amorphous In-Ga-Zn-O (In:Ga:Zn = 5:1:6), O atom (bonded to 3 In and 1 Zn; 3.41 Å from the defect) at interstitial H (charge -1; as H on metal; nearest metals In at 1.8 Å, In at 1.9 Å, In at 2.8 Å, Ga at 3.1 Å and In at 3.5 Å) by r2SCAN (remark: not checked against measurements; a learned potential made the glass; usually not the lowest form at this charge; includes a lasting rearrangement of the glass; without the cell's charged background, about 0.2 eV higher per unit of positive charge; with the core hole its sign may differ) → initial-state ΔBE(O 1s) vs. the O mean in the defect-free film -0.41 eV, initial-state contribution to the O 1s binding energy shift, referenced to the same atom with no defect present -0.15 eV
amorphous GaZnO_x (Ga/Zn = 2/1), O atom (bonded to 2 Ga and 1 Zn; 2.94 Å from the defect) at an O vacancy (charge 0; the missing O was bonded to 2 Ga and 1 Zn; nearest metals Ga at 1.2 Å, Ga at 1.5 Å, Zn at 2.7 Å, Ga at 3.5 Å and Zn at 3.6 Å) by LAK on r2SCAN geometries (remark: such values missed their lab check; a learned potential made the glass; includes a lasting rearrangement of the glass) → ¹⁷O NMR quadrupolar coupling parameter C_Q 4.96 MHz
monoclinic O2Zr, substitutional Ir impurity at the Zr site, M_tot = 3 μ_B at q = +2, M_tot = 2 μ_B at q = +1 by DD-r2SCAN (remark: the spin is unsure; such values missed their lab check) → vertical photoluminescence energy for electron capture at charge +2 3.70 eV, vertical photoionization energy for electron emission from charge state +1 5.43 eV
GaN (P63mc) with Bi on 6.25% of the N sites (2.7×10²¹ cm⁻³), periodic array of neutral dopants, at the undoped r2SCAN lattice, no spin-orbit coupling by r2SCAN (remark: not checked against measurements; a negative gap means that bands overlap; the doped cell is a semimetal) → calculated energy gap between the highest occupied and lowest unoccupied bands of the doped cell on the k-point mesh -0.002 eV